First-principles data

r²SCAN molecular dynamics run on amorphous SiO2 functionalized with 2.1 trimethylsilyloxy and 2.1 OH groups per nm², one impact of a neutral 25 eV Ar atom, normally incident, aim offset 0.1 Å from the highest Si atom, line passing H (1.8 Å above the top) at 1.55 Å and H (1.9 Å above the top) at 1.67 Å, slab 0 K, at peak projectile force (remark: one trajectory, not a mean; a learned potential made the glass) finished: force felt by the impacting particle = 36.4 eV/Å, instantaneous distance of the projectile from the nearest silicon atom = 1.57 angstrom, depth of the impinging particle referenced to the topmost atom of the host (positive downwards) = -1.45 angstrom